baddeleyite-type hafnium oxide, bromine substituting for oxygen, at the O site with 3 Hf neighbors (average distance 2.08 Å), spin moment 1 μB in the 0 charge state and 0 μB in the -1 charge state / HSE06 (remark: the host also self-traps holes; such values missed their lab check) / spectral width of the emission at T = 0 K (h⁺ capture, initial q = -1): 0.46 eV